Simulation summary

At the LAK on r2SCAN geometries level, an In atom (bonded to 5 O; 3.80 Å from the defect) at an O vacancy holding one H (charge +1; as H on metal; the missing O was bonded to 1 In, 2 Ga and 1 Zn; nearest metals Ga at 1.9 Å, Ga at 2.2 Å, In at 2.3 Å, Zn at 2.5 Å and Ga at 3.0 Å) in a-InGaZnO4 (low density, 4.75 g/cc) (remark: such values missed their lab check, which had only other elements; a learned potential made the glass) shows a ¹¹⁵In nuclear quadrupole coupling constant (C_Q) of -218 MHz. At the LAK on r2SCAN geometries level, an In atom (bonded to 5 O; to 6 O without the defect; 2.29 Å from the defect) at an O vacancy (charge +2; the missing O was bonded to 4 In; nearest metals In at 2.3 Å, In at 2.3 Å, In at 2.5 Å, In at 3.0 Å and In at 3.2 Å) in amorphous In-Ga oxide (In:Ga = 3:1) (remark: such values missed their lab check, which had only other elements; a learned potential made the glass; includes a lasting rearrangement of the glass) shows a ¹¹⁵In nuclear quadrupole coupling constant (C_Q) of 154 MHz. At the r2SCAN with semicore states level, an In atom (bonded to 6 O at 2.12 to 2.35 Å) in amorphous In-Zn mixed oxide with a molar In-to-Zn ratio of 1:1 (melt-quench model no. 2, without defects) (remark: such values missed their lab check, which had only other elements; a learned potential made the glass) shows a ¹¹⁵In nuclear quadrupole coupling constant (C_Q) of 255 MHz. According to r2SCAN, an In atom (with a share of the trapped electrons; neighbours O at 2.15 and 2.55 Å; H at 2.34 Å; nearest metal Zn at 2.95 Å; 2.34 Å from the defect) at an O vacancy holding one H (charge -1; as H on metal; the missing O was bonded to 1 In, 1 Ga and 1 Zn; nearest metals In at 2.2 Å, In at 2.6 Å, Ga at 3.3 Å, Zn at 3.6 Å and Ga at 3.8 Å) in amorphous 2:1:1 indium-gallium-zinc oxide (remark: such values missed their lab check, which had only other elements; a learned potential made the glass; it may ionize in a larger cell; metals trap two of the electrons, and in HSE06 such forms are almost never as stable as charge +1; includes a lasting rearrangement of the glass) has a ¹¹⁵In nuclear quadrupole coupling constant (C_Q) of -376 MHz and a quadrupole asymmetry parameter η of 0.08.